{"formula": "NiAs-type BaO", "sg": "P6₃/mmc, No. 194", "xc": "AFQMC", "cohesive energy [eV/atom]": 5.078, "measured": "BaO (Fm-3m): cohesive energy = 5.0837 eV per atom (0 K)"}
{"formula": "wurtzite GaP", "xc": "AFQMC", "cohesive energy [eV/atom]": 3.759, "measured": "GaP (sphalerite, F-43m): cohesive energy = 3.677 eV per atom (atomization enthalpy at 298 K, emf)"}
{"formula": "AgGaSe₂", "sg": "P4̄m2, No. 115", "xc": "AFQMC", "cohesive energy [eV/atom]": 3.256, "measured": "AgGaSe2 (I-42d): cohesive energy = 3.651 eV per atom (mass spectrometry)"}
{"formula": "WZ GaAs", "xc": "AFQMC", "cohesive energy [eV/atom]": 3.390, "measured": "GaAs (F-43m): cohesive energy = 146 kcal/mol"}